{"compound": "orthorhombic La₂WO₆", "space_group": "No. 68", "method": "PBE", "enthalpy of formation [eV per atom]": -3.02, "experiment": "La2WO6 (phase not stated): formation enthalpy = -2807 kJ/mol"}
{"compound": "hexagonal TaMnSi", "space_group": "No. 189", "system": "nonmagnetic calculation", "method": "PBE", "mass density [g cm⁻³]": 10.69, "energy of cohesion [eV per atom]": 6.06, "DOS at the Fermi level [per eV per atom]": 1.04}
{"compound": "KNbSe3", "space_group": "Cmc21", "method": "r2SCAN", "average volume per atom [Å³/atom]": 28.4}
{"compound": "La2Au7Sb3", "space_group": "R32", "method": "r2SCAN", "shear modulus of elasticity [GPa]": 19, "Young's modulus of elasticity [GPa]": 53}
{"compound": "tetragonal anhydrous calcium sulfate (CaSO₄)", "space_group": "No. 125", "method": "PBE", "mass density [g cm⁻³]": 3.12, "energy above the convex hull of competing phases [meV atom⁻¹]": 127, "energy of cohesion [eV per atom]": 4.97, "experiment": "CaSO4 (CaSO4 II (anhydrite), Cmcm): density = 2.96 g/cm³; CaSO4 (Cmcm): cohesive energy = 2887.8 kJ/mol (298 K, enthalpy of atomisation at 298.15 K)"}
{"compound": "Rb2OsTaO6", "space_group": "Imma", "method": "r2SCAN", "mass density [g cm⁻³]": 7.11, "energy of cohesion [eV per atom]": 5.56}
{"compound": "Tl2SCl6", "space_group": "Fm-3m", "method": "a fit to the RPA's screening (on r²SCAN's bands)", "range-separation parameter μ [Å⁻¹]": 1.25}
{"compound": "cubic LuCuSn", "space_group": "No. 216", "system": "nonmagnetic calculation", "method": "PBE", "mass density [g cm⁻³]": 9.07, "energy of cohesion [eV per atom]": 4.16, "DOS at the Fermi level [per eV per atom]": 0.16}
{"compound": "orthorhombic LaPt₂Tl", "space_group": "No. 51", "method": "r2SCAN", "mass density [g cm⁻³]": 13.27, "energy above the convex hull of competing phases [meV atom⁻¹]": 24, "energy of cohesion [eV per atom]": 5.21, "DOS at the Fermi level [per eV per atom]": 0.45}
{"compound": "tetragonal thallium tetrafluoroaluminate (TlAlF₄)", "space_group": "No. 140", "method": "r2SCAN", "mass density [g cm⁻³]": 6.19, "energy above the convex hull of competing phases [meV atom⁻¹]": -20, "energy of cohesion [eV per atom]": 4.79, "experiment": "TlAlF4 (tetragonal, P4/mmm): density = 6.09 g/cm³"}
{"compound": "tetragonal RbLi₂P₂", "space_group": "No. 139", "method": "the learned potential PET-MAD, at its own relaxed structure and not DFT's", "MLIP equilibrium volume V_0 [Å³/atom]": 20.32, "formation energy of the structure optimised solely with a machine-learnt potential [eV per atom]": -0.581, "energy above hull after MLIP-only relaxation [meV atom⁻¹]": 109}
{"compound": "TaIrGe", "space_group": "F-43m", "method": "PBE", "average volume per atom [Å³/atom]": 18.2}
{"compound": "hexagonal radium telluride (RaTe)", "space_group": "No. 194", "method": "r²SCAN+rVV10", "net magnetization [μB/atom]": 0.00}
{"compound": "orthorhombic RbRu₂O₅(OH)", "space_group": "No. 44", "method": "r²SCAN+rVV10", "maximum local magnetic moment [Bohr magnetons]": 1.03, "saturation magnetisation μ_0M_s [T]": 0.00, "unsigned degree of spin polarisation at E_F [%]": 0.0, "energy gain of the FM state over the most stable alternative spin configuration [meV per magnetic atom]": -133}
{"compound": "wurtzite-derived Zn₃MoN₄", "method": "PBE", "enthalpy of formation [eV per atom]": -0.19}
{"compound": "rhombohedral Ce₂Rh₃Ga", "space_group": "No. 166", "method": "r2SCAN", "mass density [g cm⁻³]": 10.10, "energy of cohesion [eV per atom]": 5.40, "DOS at the Fermi level [per eV per atom]": 0.88}
{"compound": "HfPdAu", "space_group": "P4/nmm", "method": "r2SCAN", "net magnetization [μB/atom]": 0.00}
{"compound": "Li3FeNbO5", "space_group": "P-1", "method": "r²SCAN+U", "average volume per atom [Å³/atom]": 9.5}
{"compound": "orthorhombic TaCoSi", "space_group": "No. 62", "method": "r2SCAN", "average volume per atom [Å³/atom]": 13.0}
{"compound": "trigonal RbVMoCl₆", "space_group": "No. 156", "method": "r²SCAN+U", "enthalpy of formation [eV per atom]": -1.63}
{"compound": "rhombohedral lutetium oxide chloride (LuOCl)", "space_group": "No. 166", "method": "rev-vdW-DF2", "layer exfoliation energy [meV Å⁻²]": 12.7}
{"compound": "LaSn2", "space_group": "I41/amd", "method": "PBE", "computed bandgap [eV]": 0.00}
{"compound": "rhombohedral AlRhS₃", "space_group": "No. 161", "method": "r2SCAN", "mass density [g cm⁻³]": 4.47, "energy above the convex hull of competing phases [meV atom⁻¹]": 28, "energy of cohesion [eV per atom]": 4.49}
{"compound": "trigonal Rb₂PaTaSe₆", "space_group": "No. 164", "system": "nonmagnetic calculation", "method": "r²SCAN+rVV10", "enthalpy of formation [eV per atom]": -1.31}